Simulation summary

## NbWMoCu (F-43m, No. 216), Fe replacing Cu (FeCu), 1 in 8
SevenNet-0 (machine-learned potential) results
substitution energy: -0.15 eV

## Sc3MnS6 (R3, No. 146), Ti replacing Sc (TiSc) (site 1 of 3), 1 in 9
DFT (PBEsol) results
substitution energy: 1.01 eV

## TiNbCAs(11-20) (P-6m2, No. 187), 8.1 Å film
DFT (PBEsol) results
E_vac − EF: 4.10 eV

## In2SbAsSn2S2 (Pm, No. 6)
SevenNet-l3i5 (machine-learned potential) results
volume: 30.5 Å³ per atom

## TaSiTe (P4/nmm, No. 129), neutral missing Si atom (VSi), 24-atom cell, from the pure elements
SG4 results
remark: doubtful: it includes the strain energy of another functional's geometry
E_f: 3.19 eV

## Ta2VN3 (R32, No. 155)
PET-MAD-S 1.6 (machine-learned potential) results
polycrystalline transverse sound velocity: 4.174 km/s
Debye temperature derived from elastic moduli: 635.9 K

## IrCo4Ag3 (P3m1)
r2SCAN meta-GGA results
net magnetization: 1.00 μ_B/atom

## Ba2YbReO6 (Fm-3m, No. 225), neutral missing O atom (VO), 40-atom cell, from the pure elements
rev-vdW-DF2 results
remark: doubtful: it includes the strain energy of another functional's geometry
E_f: 5.96 eV

## PdAu3In3Sn3(11-20) (P3m1, No. 156), 4.4 Å film
HISS results
calculated band gap: 0.00 eV

## SrCa4O5 (C2/m, No. 12)
rigid-ion Morse (force field) results
volume: 14.2 Å³ per atom

## TiTaMo3 (Fmm2, No. 42)
PET-MAD-S 1.6 (machine-learned potential) results
remark: without LO-TO splitting
highest optical phonon frequency at Γ: 225 cm-1

## YPd2Si(11-20) (P6_3/mmc, No. 194), 10.6 Å film
BLYP results
E_vac − EF: 3.34 eV

## Mg4CdHg5S2Se8 (Pm, No. 6)
r2SCAN meta-GGA results
formation enthalpy: -0.78 eV/atom

## VB (vanadium monoboride) (I4_1/amd, No. 141), (110) surface, 4.2 Å film
DFT (PBEsol) results
E_surf: 3.74 J/m2

## Ir2ZnGa (P4/mmm, No. 123), neutral Zn antisite on the Ga site (ZnGa), 32-atom cell, from the pure elements
HSE06 hybrid DFT results
remark: doubtful: it includes the strain energy of another functional's geometry
E_f: 0.93 eV

## Ni3CuAl4 (Pmmm, No. 47), Ga replacing Al (GaAl) (next to 8 Ni), 1 in 16
DFT-LDA results
density of states within about 0.4 eV of the Fermi energy: 0.333 states/eV per atom

## Pu2Pt (Pnma, No. 62)
HSE06 hybrid DFT results
calculated band gap: 0.00 eV

## La3MoO6 (R-3, No. 148), neutral missing La atom (VLa), 40-atom cell, from the pure elements
TM results
remark: not the ground state; doubtful: it includes the strain energy of another functional's geometry
E_f: 4.55 eV

## Co4Zn (I4/m, No. 87)
MACE-MPA-0 (machine-learned potential) results
formation enthalpy: 0.03 eV/atom

## ScClI2 (C2/m, No. 12)
r²SCAN+D3(BJ) results
hole conductivity effective mass (directional harmonic mean): 0.835 m_0

## Pt2AgS3 (P-3m1, No. 164)
DFT (PBEsol) results
incompressibility: 76 GPa

## WMoSe4 (R3m), neutral Se-on-Mo antisite, 24-atom cell
TASK results
remark: doubtful: the moment doesn't fit the electron count, so bands are partly filled on this k-mesh
total magnetic moment per cell: 0.634 μB
largest atomic spin magnetic moment: 0.470 μB

## MnCr2O8, 2D sheet
r2SCAN meta-GGA results
ionisation energy: 9.01 eV

## BiSF, O replacing S (OS) in a sheet, 14.3% O
HSEsol results
remark: doubtful
ionisation energy: 7.60 eV